Computed values

Ca2Pd [#157], Ni_Pd center (site 2 of 2), 1 in 9 by MACE-MPA-0 (machine-learned potential) → energy of substitution 1.5 eV
Ba2Pt3ZnSi4 [#21], Sr_Ba center, 1 in 6 by SevenNet-l3i5 (machine-learned potential) → energy of substitution -0.3 eV
SrSnO3 [#74], Ge_Sn center, 1 in 6 by DFT-PBEsol → energy of substitution 0.2 eV
M-GdTaO4, Nb_Ta center, 1 in 4 by DFT-PBEsol → energy of substitution 0.5 eV
KNaPtTe2 [#36], Cl_Te center (7-fold site), 1 in 12 by r²SCAN+D3(BJ)-ATM (remark: doubtful: it includes the strain energy of another functional's geometry) → energy of substitution -0.1 eV
alpha-Ta, Hf_Ta center, 1 in 32 by DFT-PBEsol → energy of substitution 0.4 eV
KGeCl3 [P21/m], Sb substituting for Ge, 1 in 6 by r²SCAN+D3(BJ) (remark: doubtful: it includes the strain energy of another functional's geometry) → energy of substitution 1.4 eV
Cu3AsSe4 [I-42m], Ag substituting for As, 1 in 4 by hybrid DFT (HSE06) (remark: doubtful: it includes the strain energy of another functional's geometry) → energy of substitution 1.9 eV
Ti2CoCu3Al2 [Pm], Zn substituting for Al (5-fold site), 1 in 8 by DFT-PBEsol → energy of substitution 0.6 eV
Ca2LaAl9 [#166], Hf_Ca center, 1 in 8 by hybrid DFT (HSE06) → energy of substitution 0.4 eV
Ta2N [#162], W_Ta center, 1 in 18 by DFT (r2SCAN) → energy of substitution 1.4 eV
FeNiAu2 [#99], Co_Ni center, 1 in 8 by SevenNet-0 (machine-learned potential) → energy of substitution 0.4 eV
In3PSb2 [P3m1], Sn substituting for P (site 2 of 2), 1 in 6 by vdW-DF (remark: doubtful: it includes the strain energy of another functional's geometry) → energy of substitution 0.7 eV
ZrTiTe3 [#2], Br_Te center (4-fold site), 1 in 18 by AM05 (remark: doubtful: it includes the strain energy of another functional's geometry) → energy of substitution -0.2 eV
TaMn2Ga [#123], Ta-site vanadium, 1 in 8 by GAM (remark: doubtful: it includes the strain energy of another functional's geometry) → energy of substitution -0.5 eV
Lu2MnSe4 [I41/amd], Zr substituting for Lu, 1 in 8 by hybrid DFT (HSE06) (remark: doubtful: it includes the strain energy of another functional's geometry) → energy of substitution 2.0 eV
MgZnSeTe [#160], Br_Se center, 1 in 16 by PET-OMat-S (machine-learned potential) → energy of substitution 0.4 eV
Ba4Ta2O9 [P63/m], S substituting for O (5-fold site), 1 in 18 by hybrid DFT (HSE06) (remark: doubtful) → energy of substitution 2.8 eV
Mg15Y [#187], Cd_Mg center (site 1 of 5), 1 in 45 by DFT (LDA) (remark: doubtful: it includes the strain energy of another functional's geometry) → energy of substitution -0.3 eV
hexagonal-diamond Ge [P63/mmc], Ru substituting for Ge, 1 in 48 by DFT (r2SCAN) → energy of substitution 1.1 eV
Pd2Te3 [#167], I_Te center, 1 in 18 by PET-OMAD-S (machine-learned potential) → energy of substitution 0.1 eV
GaAl2PSb2 [Cm], As substituting for P, 1 in 6 by DFT (r2SCAN) → energy of substitution 0.1 eV
Pd5Cu5B2 [F-43m], O substituting for B, 1 in 4 by DFT-PBEsol → energy of substitution 0.6 eV
Sr2MgAl7 [#115], Ge_Al center (site 3 of 5), 1 in 28 by DFT (r2SCAN) → energy of substitution 0.0 eV
Hf2Ge [#140], Pd_Hf center, 1 in 16 by DFT (r2SCAN) → energy of substitution 1.6 eV
NbRu2Al [#225], Mg_Al center, 1 in 8 by hybrid DFT (HSE06) → energy of substitution 2.0 eV
HfSHBr, Ta_Hf center in a sheet, 1 in 9 by DFT-PBEsol → energy of substitution 3.0 eV
SrRh2P2 [#154], Ir_Rh center (site 2 of 2), 1 in 12 by DFT (LDA) (remark: doubtful: it includes the strain energy of another functional's geometry) → energy of substitution 0.2 eV
RhPt2CuAl8 [#89], Ga_Al center, 1 in 16 by DFT (r2SCAN) (remark: doubtful: it includes the strain energy of another functional's geometry) → energy of substitution 0.3 eV
Pb7STe6 [#12], Sn_Pb center (site 4 of 4), 1 in 21 by LAK (remark: doubtful: it includes the strain energy of another functional's geometry) → energy of substitution 0.7 eV
Sr5Ag2Zn [#69], Y_Sr center (9-fold site), 1 in 20 by DFT (r2SCAN) → energy of substitution 0.4 eV
ordered AgTe0.5S0.5 [#1], Zn_Ag center (site 3 of 4), 1 in 16 by hybrid DFT (HSE06) (remark: doubtful: it includes the strain energy of another functional's geometry) → energy of substitution -0.1 eV